According to PBEsol, CsCuCl2 [#129] (remark: doubtful: the cell is unstable against strain in DFT) has an elastic stiffness constant C11 of 35.02 GPa, an elastic stiffness constant C12 of 42.34 GPa, an elastic stiffness constant C13 of 8.64 GPa, an elastic stiffness constant C33 of 41.71 GPa and an elastic stiffness constant C44 of 4.87 GPa.

At the HSE06 level, CaSnAs2 [I-42d] (remark: doubtful: the cell is unstable against strain in DFT) shows an elastic stiffness constant C11 of 93.77 GPa, an elastic stiffness constant C12 of 39.03 GPa, an elastic stiffness constant C13 of 33.87 GPa, an elastic stiffness constant C33 of 24.28 GPa and an elastic stiffness constant C44 of 18.38 GPa.

At the PET-OMat-S (machine-learned potential) level, Li2PbGeTe4 [#121] shows an elastic stiffness constant C11 of 48.03 GPa, an elastic stiffness constant C12 of 21.68 GPa, an elastic stiffness constant C13 of 24.34 GPa, an elastic stiffness constant C33 of 22.84 GPa and an elastic stiffness constant C44 of 10.42 GPa.

At the PBEsol level, Pb2VO4 [#139] (remark: doubtful: the cell is unstable against strain in DFT) shows an elastic stiffness constant C11 of 247.0 GPa, an elastic stiffness constant C12 of 110.8 GPa, an elastic stiffness constant C13 of 98.71 GPa, an elastic stiffness constant C33 of 199.3 GPa and an elastic stiffness constant C44 of -188.2 GPa.

According to SevenNet-0 (machine-learned potential), ZrW2B2 [#139] (remark: doubtful: the cell is unstable against strain in DFT) has an elastic stiffness constant C11 of 262.2 GPa, an elastic stiffness constant C12 of 301.6 GPa, an elastic stiffness constant C13 of 213.3 GPa, an elastic stiffness constant C33 of 353.1 GPa and an elastic stiffness constant C44 of 47.99 GPa.

At the MACE-MPA-0 (machine-learned potential) level, Co2Sn2Si [P-3m1] shows an elastic stiffness constant C11 of 176.1 GPa, an elastic stiffness constant C12 of 80.62 GPa, an elastic stiffness constant C13 of 56.05 GPa, an elastic stiffness constant C33 of 79.93 GPa and an elastic stiffness constant C44 of -10.55 GPa.

At the PBEsol level, KClF2 [R-3m] shows an elastic stiffness constant C11 of 24.01 GPa, an elastic stiffness constant C12 of 12.53 GPa, an elastic stiffness constant C13 of 14.73 GPa, an elastic stiffness constant C33 of 29.07 GPa and an elastic stiffness constant C44 of -1.00 GPa.

According to PET-OMat-S (machine-learned potential), Nb3Zn [Pm-3m] (remark: doubtful: the cell is unstable against strain in DFT) has an elastic stiffness constant C11 of 78.49 GPa, an elastic stiffness constant C12 of 165.7 GPa and an elastic stiffness constant C44 of 55.16 GPa.

At the PET-MAD-S 1.6 (machine-learned potential) level, CaGaIn5 [#123] shows an elastic stiffness constant C11 of 41.01 GPa, an elastic stiffness constant C12 of 35.22 GPa, an elastic stiffness constant C13 of 35.75 GPa, an elastic stiffness constant C33 of 46.65 GPa and an elastic stiffness constant C44 of -6.55 GPa.

At the PBEsol level, InB3P3As [#156] (remark: doubtful: the cell is unstable against strain in DFT) shows an elastic stiffness constant C11 of 227.3 GPa, an elastic stiffness constant C12 of 60.09 GPa, an elastic stiffness constant C13 of 18.05 GPa, an elastic stiffness constant C33 of 55.55 GPa and an elastic stiffness constant C44 of -30.15 GPa.

At the PET-OMat-S (machine-learned potential) level, CuPbF6 [R-3] shows an elastic stiffness constant C11 of 20.12 GPa, an elastic stiffness constant C12 of 13.38 GPa, an elastic stiffness constant C13 of 21.89 GPa, an elastic stiffness constant C33 of 59.14 GPa and an elastic stiffness constant C44 of -7.73 GPa.

According to PET-OMat-S (machine-learned potential), InHf4N4 [#87] has an elastic stiffness constant C11 of 71.53 GPa, an elastic stiffness constant C12 of 302.6 GPa, an elastic stiffness constant C13 of 81.07 GPa, an elastic stiffness constant C33 of 489.8 GPa and an elastic stiffness constant C44 of 73.59 GPa.

At the MACE-MPA-0 (machine-learned potential) level, CaNiSn3 [#107] shows an elastic stiffness constant C11 of 81.98 GPa, an elastic stiffness constant C12 of 39.18 GPa, an elastic stiffness constant C13 of 48.61 GPa, an elastic stiffness constant C33 of 86.30 GPa and an elastic stiffness constant C44 of -0.72 GPa.

At the MACE-MPA-0 (machine-learned potential) level, Cs2BiOF5 [#107] (remark: doubtful: it relaxed to a cell whose proportions differ from the given one's by over 8%) shows an elastic stiffness constant C11 of 13.65 GPa, an elastic stiffness constant C12 of 14.50 GPa, an elastic stiffness constant C13 of 10.63 GPa, an elastic stiffness constant C33 of 24.14 GPa and an elastic stiffness constant C44 of 5.74 GPa.

According to PBEsol, PtZnIn2 [#194] (remark: doubtful: the cell is unstable against strain in DFT) has an elastic stiffness constant C11 of 128.7 GPa, an elastic stiffness constant C12 of 128.4 GPa, an elastic stiffness constant C13 of 64.62 GPa, an elastic stiffness constant C33 of 116.8 GPa and an elastic stiffness constant C44 of -25.22 GPa.

According to PBEsol, CaHgSe2 [#166] (remark: doubtful: the cell is unstable against strain in DFT) has an elastic stiffness constant C11 of 82.42 GPa, an elastic stiffness constant C12 of 56.13 GPa, an elastic stiffness constant C13 of 43.61 GPa, an elastic stiffness constant C33 of 79.64 GPa and an elastic stiffness constant C44 of -5.57 GPa.